crystal, symmetry, system, method, remark, result
Hf2ZrTi5N8, No. 160, "W(Ti) (site 5 of 5), 20% W substitution", r²SCAN-L, -, density of states within about 0.4 eV of the Fermi level 0.419 states/eV per atom
BaAs2O6, No. 15, "Ge(As) (6-fold site), substitution level 1/8", GGA-PBEsol, doubtful, net spin moment of the cell 0.327 μB; largest spin moment on one atom 0.028 μB